Calculated properties

Formula	Symmetry	Case	Theory	Calculated band gap [eV]
HfZrNi$_{8}$As$_{4}$	Cmmm	+2% biaxial strain parallel to (100), zero out-of-plane strain	GGA-PBEsol	0.00